{"compound": "Ni6Co5Al", "space_group": "Immm", "method": "PBEsol+DMFT", "maximum PM-phase persistent d-shell moment [μ_B]": 1.150, "largest instantaneous d-shell magnetic moment [μ_B]": 1.714, "quasi-particle mass in units of the bare band mass": 2.405}
{"compound": "MgAg2TiSe4", "space_group": "I-4", "method": "PBEsol+DMFT", "maximum PM-phase persistent d-shell moment [μ_B]": 0.000, "largest instantaneous d-shell magnetic moment [μ_B]": 1.450}
{"compound": "Mn6GeSi", "space_group": "Pm-3", "method": "PBEsol+DMFT", "remark": "doubtful: the result may owe much to the strain of another method's geometry", "maximum PM-phase persistent d-shell moment [μ_B]": 1.275, "largest instantaneous d-shell magnetic moment [μ_B]": 2.344, "quasi-particle mass in units of the bare band mass": 2.731}
{"compound": "alpha-GeS", "system": "Nb_Ge defect, 1 in 16", "method": "PBEsol+DMFT", "maximum PM-phase persistent d-shell moment [μ_B]": 2.485, "largest instantaneous d-shell magnetic moment [μ_B]": 2.767}
{"compound": "SrNb₅O₈", "space_group": "P4/m, No. 83", "system": "Ta_Nb defect (4-fold site), 1 in 10", "method": "PBEsol+DMFT", "maximum PM-phase persistent d-shell moment [μ_B]": 0.061, "largest instantaneous d-shell magnetic moment [μ_B]": 1.540}
{"compound": "Heusler FeCo₂Ge", "system": "Bi_Co defect, 1 in 16", "method": "PBEsol+DMFT", "maximum PM-phase persistent d-shell moment [μ_B]": 2.564, "largest instantaneous d-shell magnetic moment [μ_B]": 2.752}
{"compound": "Fe₆Al₂B", "space_group": "P-62m, No. 189", "method": "PBEsol+DMFT", "maximum PM-phase persistent d-shell moment [μ_B]": 1.554, "largest instantaneous d-shell magnetic moment [μ_B]": 2.172}
{"compound": "Cu2CoGeS4", "space_group": "I-42m", "system": "Al substituting for Ge, 1 in 4", "method": "PBEsol+DMFT", "remark": "not the ground state", "maximum PM-phase persistent d-shell moment [μ_B]": 2.813, "largest instantaneous d-shell magnetic moment [μ_B]": 2.872}
{"compound": "NiNb2S6", "space_group": "C2/m", "method": "PBEsol+DMFT", "maximum PM-phase persistent d-shell moment [μ_B]": 0.021, "largest instantaneous d-shell magnetic moment [μ_B]": 1.647}
{"compound": "Cr₅Al₈", "space_group": "R3m, No. 160", "system": "Ga_Al defect (next to 9 Al and 3 Cr), 1 in 16", "method": "PBEsol+DMFT", "maximum PM-phase persistent d-shell moment [μ_B]": 1.030, "largest instantaneous d-shell magnetic moment [μ_B]": 2.257}
{"compound": "Nb2Mn3Al", "space_group": "P63/mmc", "method": "PBEsol+DMFT", "maximum PM-phase persistent d-shell moment [μ_B]": 0.898, "largest instantaneous d-shell magnetic moment [μ_B]": 2.171}
{"compound": "NbW₃S₄Se₄", "space_group": "P-6m2, No. 187", "method": "PBEsol+DMFT", "maximum PM-phase persistent d-shell moment [μ_B]": 0.203, "largest instantaneous d-shell magnetic moment [μ_B]": 1.692}
{"compound": "K₂NiBr₅", "space_group": "P4/mmm, No. 123", "system": "S_Br defect (5-fold site), 1 in 20", "method": "PBEsol+DMFT", "remark": "doubtful: the result may owe much to the strain of another method's geometry", "maximum PM-phase persistent d-shell moment [μ_B]": 1.449, "largest instantaneous d-shell magnetic moment [μ_B]": 1.681}
{"compound": "Ag₂Ti₂HfS₆", "space_group": "P-31m, No. 162", "method": "PBEsol+DMFT", "maximum PM-phase persistent d-shell moment [μ_B]": 0.418, "largest instantaneous d-shell magnetic moment [μ_B]": 1.538}
{"compound": "CoFCl", "space_group": "P2₁/m, No. 11", "system": "two-dimensional crystal, 2 layers", "method": "PBEsol+DMFT", "maximum PM-phase persistent d-shell moment [μ_B]": 2.909, "largest instantaneous d-shell magnetic moment [μ_B]": 2.925}
{"compound": "Co₂FeAl", "space_group": "Fm-3m, No. 225", "system": "Ti_Al defect, 1 in 8", "method": "PBEsol+DMFT", "maximum PM-phase persistent d-shell moment [μ_B]": 2.589, "largest instantaneous d-shell magnetic moment [μ_B]": 2.787}
{"compound": "HfNiSi₂", "space_group": "P2₁/m, No. 11", "method": "PBEsol+DMFT", "maximum PM-phase persistent d-shell moment [μ_B]": 0.017, "largest instantaneous d-shell magnetic moment [μ_B]": 0.949, "quasi-particle mass in units of the bare band mass": 1.018}
{"compound": "Co₂Pt₂Ni₅", "space_group": "C2/m, No. 12", "method": "PBEsol+DMFT", "maximum PM-phase persistent d-shell moment [μ_B]": 1.420, "largest instantaneous d-shell magnetic moment [μ_B]": 1.822, "quasi-particle mass in units of the bare band mass": 2.862}
{"compound": "Co2NiB", "space_group": "I-4", "system": "(100) surface, 8.4 Å film", "method": "PBEsol+DMFT", "maximum PM-phase persistent d-shell moment [μ_B]": 1.313, "largest instantaneous d-shell magnetic moment [μ_B]": 1.764, "quasi-particle mass in units of the bare band mass": 2.378}
{"compound": "CaMg₂MnSe₄", "space_group": "Fmmm, No. 69", "system": "V_Mg× defect, 32-atom cell", "method": "PBEsol+DMFT", "maximum PM-phase persistent d-shell moment [μ_B]": 4.752, "largest instantaneous d-shell magnetic moment [μ_B]": 4.778}
{"compound": "CrRuIrGa", "space_group": "F-43m", "system": "(110) surface, 8.4 Å film", "method": "PBEsol+DMFT", "remark": "not the ground state", "maximum PM-phase persistent d-shell moment [μ_B]": 2.983, "largest instantaneous d-shell magnetic moment [μ_B]": 3.336}
{"compound": "RuIr3Co", "system": "(001) film, about 10 Å thick (on the ordered crystal's own axes), with Rh for the outermost Ir", "method": "PBEsol+DMFT", "maximum PM-phase persistent d-shell moment [μ_B]": 0.520, "largest instantaneous d-shell magnetic moment [μ_B]": 1.663, "quasi-particle mass in units of the bare band mass": 1.424}
{"compound": "MgMnSi", "space_group": "P4/nmm, No. 129", "system": "V_Si× defect, 24-atom cell", "method": "PBEsol+DMFT", "maximum PM-phase persistent d-shell moment [μ_B]": 2.512, "largest instantaneous d-shell magnetic moment [μ_B]": 2.918}
{"compound": "BaLaFeNbO₆", "space_group": "I-4, No. 82", "method": "PBEsol+DMFT", "maximum PM-phase persistent d-shell moment [μ_B]": 3.806, "largest instantaneous d-shell magnetic moment [μ_B]": 3.836}